First-principles data

| formula | space group | case | theory | remark | result | observed |
|---|---|---|---|---|---|---|
| BaCdO2 | R-3m | - | SevenNet-l3i5 (machine-learned potential) | - | lowest optical phonon frequency at Γ (imaginary shown as negative) 67.28 1/cm | - |
| Cs2SCl4IBr | I4mm | - | PBEsol | - | lowest optical phonon frequency at Γ (imaginary shown as negative) 37.77 1/cm | - |
| Mo3S3Se2Te | Cm | - | GFN1-xTB (tight binding) | doubtful: it relaxed to a cell whose proportions differ from the given one's by over 8% | lowest optical phonon frequency at Γ (imaginary shown as negative) 81.58 1/cm | - |
| Zr3GeO8 | P-43m | - | MACE-MPA-0 (machine-learned potential) | - | lowest optical phonon frequency at Γ (imaginary shown as negative) 120.4 1/cm | - |
| molybdenum mononitride | P63/mmc | (10-10) in-plane biaxial strain of -1.2% | r2SCAN | - | lowest optical phonon frequency at Γ (imaginary shown as negative) 117.0 1/cm | - |
| RbMgAuS2 | Cmme | - | r2SCAN | - | lowest optical phonon frequency at Γ (imaginary shown as negative) 21.45 1/cm | - |
| TiNbSe4 | P-3m1 | - | rVV10 | - | lowest optical phonon frequency at Γ (imaginary shown as negative) 28.06 1/cm | - |
| Zr2TiNi | P4/mmm | - | PET-OMat-S (machine-learned potential) | - | lowest optical phonon frequency at Γ (imaginary shown as negative) 113.9 1/cm | - |
| Ti4PtCu | P4/mmm | - | PBEsol | - | lowest optical phonon frequency at Γ (imaginary shown as negative) 94.60 1/cm | - |
| γ-Ge3N4 | Fd-3m | +2% uniaxial strain along [001], other dimensions held | Hartree-Fock | - | lowest optical phonon frequency at Γ (imaginary shown as negative) 157.4 1/cm | - |
| AuBiTe2 | R-3m | - | r2SCAN | - | lowest optical phonon frequency at Γ (imaginary shown as negative) 50.20 1/cm | - |
| hafnium disilicide | P6222 | in the unit cell of VSi2 | HSE06 | - | lowest optical phonon frequency at Γ (imaginary shown as negative) 109.7 1/cm | - |
| Na2PbGeCl6 | R3 | - | r2SCAN | - | lowest optical phonon frequency at Γ (imaginary shown as negative) 48.12 1/cm | - |
| Hf2V2CN3 | P4/mmm | - | SevenNet-0 (machine-learned potential) | - | lowest optical phonon frequency at Γ (imaginary shown as negative) -246.2 1/cm | - |
| BeZnS2 | Pmn21 | - | PBEsol | - | lowest optical phonon frequency at Γ (imaginary shown as negative) 83.66 1/cm; average electronic part of the relative permittivity 5.751; isotropic average of the lattice thermal conductivity tensor at 300 K 20.78 W/m-K; mean κ_lat of the monoisotopic crystal at T = 300 K 21.88 W/m-K; long-wavelength index of refraction (isotropic average) 2.398 | - |
| Sc4C2SbTe | P-6m2 | - | PBEsol | - | lowest optical phonon frequency at Γ (imaginary shown as negative) 66.38 1/cm; e-ph resistivity at 300 K (I ∥ ab) 20.49 uOhm cm; electron-phonon mass enhancement parameter λ 0.313; mean free path le of conduction electrons at 300 K 7.646 nm | - |
| Y2CrN | R-3m | +3% biaxial (0001) strain at constant perpendicular cell length | r2SCAN | - | lowest optical phonon frequency at Γ (imaginary shown as negative) 72.05 1/cm | - |
| BiAlSb2S6 | R3m | - | HSE06+D3(BJ) | - | lowest optical phonon frequency at Γ (imaginary shown as negative) 23.71 1/cm | - |
| rhombohedral barium titanate | - | (10-10) in-plane biaxial strain of +3% | PBEsol | - | lowest optical phonon frequency at Γ (imaginary shown as negative) 141.7 1/cm | - |
| yttrium oxide | Pbcn | - | PBEsol | - | lowest optical phonon frequency at Γ (imaginary shown as negative) 95.22 1/cm; average electronic part of the relative permittivity 4.370; long-wavelength index of refraction (isotropic average) 2.090 | Y2O3 (Ia-3): electronic permittivity = 3.64; Y2O3 (bixbyite, Ia-3): refractive index = 1.91 (at 589 nm) |
| CoPt3O6 | Cmmm | - | HSE06 | not the ground state | lowest optical phonon frequency at Γ (imaginary shown as negative) 103.8 1/cm | - |
| Zr3S5Te | P3m1 | -1.5% uniaxial strain along [11-20] | r2SCAN+D3(BJ) | - | lowest optical phonon frequency at Γ (imaginary shown as negative) 21.99 1/cm | - |
| La3Bi6SbAs2 | C2/m | (010) in-plane biaxial strain of +1% | PBEsol | - | lowest optical phonon frequency at Γ (imaginary shown as negative) 25.08 1/cm | - |
| AuIn2 | Fm-3m | -0.75% uniaxial strain along [110] | r2SCAN | - | lowest optical phonon frequency at Γ (imaginary shown as negative) 112.3 1/cm | - |